Calculated properties

At the r2SCAN+rVV10 shifted to the HSE06 gap level, monoclinic Y2TeSeS [C2/m] shows a refractive index at long wavelengths of 2.65, an electronic permittivity of 7.03, a refractive index at 589 nm of 2.92, a birefringence at long wavelengths of 0.139, a birefringence at 589 nm of 0.208 and an onset of direct absorption at 1 per μm of 2.77 eV.
At the r2SCAN+rVV10 shifted to the HSE06 gap level, trigonal Zr3TeI7 [P3m1] shows a refractive index at long wavelengths of 2.63, an electronic permittivity of 6.92, a refractive index at 589 nm of 2.83, a birefringence at long wavelengths of 0.210, a birefringence at 589 nm of 0.975 and an onset of direct absorption at 1 per μm of 1.60 eV.
At the r2SCAN+rVV10 shifted to the HSE06 gap level, monoclinic B3S3Br3 [P21/c] shows a refractive index at long wavelengths of 1.94, an electronic permittivity of 3.76, a refractive index at 589 nm of 2.00, a birefringence at long wavelengths of 0.292, a birefringence at 589 nm of 0.327 and a Abbe number of 22.
At the r2SCAN+U shifted to the HSE06 gap level, triclinic CaV(BO3)2 [P-1] shows a refractive index at long wavelengths of 1.93, an electronic permittivity of 3.72, a refractive index at 589 nm of 1.99, a birefringence at long wavelengths of 0.204, a birefringence at 589 nm of 0.235 and an onset of direct absorption at 1 per μm of 2.93 eV.